Calculated properties

1. orthorhombic DyPdGe2 [Immm]: DFT-PBE calculated density 8.77 g/cm3, formation energy with respect to competing phases -2 meV per atom, total density of states (TDOS) at EF 0.38 per eV per atom
2. K2NaCoF6 [Fm-3m], no spin: r2SCAN+U calculated density 3.41 g/cm3